Computed values

Formula  Symmetry  Case  Functional  Remark  Formation enthalpy [eV]
Ti3MoAl8  Imm2, orthorhombic  neutral Ti monovacancy (V_{Ti}) (site 1 of 3), 24-atom cell, from the pure elements  PBE  doubtful: it includes the strain energy of another functional's geometry  1.83